Computed values

A free-standing 1.72 nm diameter [001] nanowire of CuAl₂ (copper dialuminide) (space group I4/mcm, tetragonal) (wire stoichiometry Al₅₂Cu₂₆, 78 atoms in the 1D unit cell, temperature 300 K, axial current flow) was studied in PBEsol on rescaled r2SCAN geometries (remark: not checked against measurements), where its conductivity normalised by its bulk value at the same constant τ equals 0.160. gaseous GeH(OH)2 (name: hydridodihydroxogermanium) was studied in G0W0@ωB97X-D3(BJ)//ωB97X-D3(BJ) (remark: not checked against measurements), where its binding energy of the occupied level numbered 7 from the HOMO, degenerate sets counted once equals 13.2 eV, its binding energy of the occupied level numbered 8 from the HOMO, degenerate sets counted once equals 13.7 eV, its binding energy of the occupied level numbered 9 from the HOMO, degenerate sets counted once equals 14.8 eV, its binding energy of the occupied level numbered 10 from the HOMO, degenerate sets counted once equals 15.3 eV, its binding energy of the occupied level numbered 11 from the HOMO, degenerate sets counted once equals 17.0 eV and its binding energy of the occupied level numbered 12 from the HOMO, degenerate sets counted once equals 18.9 eV. an MFM capacitor at V = 0 (film: Pca21 Hf₀.₅Zr₀.₅O₂ (001), both electrodes: Mo (110)) (8 cation planes thick, ordered alloy, bcc Mo strained to fit the film, abrupt single-domain model, polarization counted from cubic fluorite, with Sr in place of all the outermost cations and 1 O removed for each outermost cation at its top interface, at the top electrode) was studied in PBEsol with a finer k-mesh on r2SCAN+rVV10 geometries (remark: the same calculation in r2SCAN+rVV10 missed its lab check; includes any change in the interface's bonding), where its n-type Schottky barrier for P away from the electrode relative to P toward it equals -0.32 eV. Within harmonic transition-state theory on RPBE//rev-vdW-DF2, (CH₃)₃CNH₂* → CH₃C(CH₂)(CH₃)NH₂* + H* on Rh(111) precovered with 7.9 CO/nm² (lateral cell area: 1.01 nm²) (remark: may be too fast, as any rise to the separated fragments isn't counted; the reactant is unbound in this method, so this means little) is found to have a log₁₀ of the forward rate constant kf (s⁻¹) at 200 °C of 3.7, a log₁₀ of the forward rate constant kf (s⁻¹) at 300 °C of 5.3 and a log₁₀ of the forward rate constant kf (s⁻¹) at 400 °C of 6.3. Within r2SCAN with semicore states, an O atom (bonded to 3 Ga at 1.86 to 1.88 Å) (the 2nd highest in coupling of 3 such) in a-InGaO (In:Ga = 1:5) (quenched sample no. 4, free of defects) (remark: such values missed their lab check; a learned potential made the glass) is found to have a ¹⁷O QCC (C_Q) of 6.23 MHz. Within HSE06, interstitial C next to interstitial C in 4H-SiC (space group P63mc) (in its lowest form at each charge) (remark: not checked against measurements) is found to have a min eig(Pij), elastic dipole tensor, q = +1, EF − E_VBM = 0 (positive for expansion) of 8.9 eV, an intermediate principal value of the elastic dipole tensor (positive = expansive) for charge state +1, Fermi level at the VBM of 19.3 eV and a largest principal value of the elastic dipole tensor in charge state +1 with the Fermi level at the VBM (positive for lattice expansion) of 59.8 eV. an O vacancy near the interface of amorphous ZrO2 on amorphous Al2O3 (5.2 Å into the amorphous Al2O3 from interface 1) was studied in r2SCAN (remark: one site in one model; a nearby site is lower; a lower state of another sort isn't counted; a lower structure may be missing; the same calculation in HSE06 missed its lab check), where its defect level (+2/0) above EV of a-ZrO₂ equals 1.83 eV. Within HSE06 ΔSCF, an N atom (bonded to 2 Al at 1.89 to 1.90 Å and 2 Ga at 1.96 to 1.97 Å; 3.2 Å from the defect's centre; 4.1 Å into the Al0.25Ga0.75N from the interface at the Ga face (0001) of Al0.25Ga0.75N) at an N vacancy (charge 0; spin moment 1 μB; 4.0 Å into the Al0.25Ga0.75N from the interface at the Ga face (0001) of Al0.25Ga0.75N) in a stack of Al₂O₃/Al₀.₂₅Ga₀.₇₅N(0001) (remark: atoms' shifts narrowly missed their lab check; one small model of the interface; the glass has partly ordered; the mean of any spin-split line) is found to have a N 1s CLS vs. the same atom with the defect absent of -0.21 eV.